Simulation summary

Compound & Space group & Case & Functional & Volume per atom [A^3/atom] \\
\hline
BaSrHfZrO6 & F-43m, #216 & 1:1 superlattice & CHGNet 0.3.0 (machine-learned potential) & 14.8 \\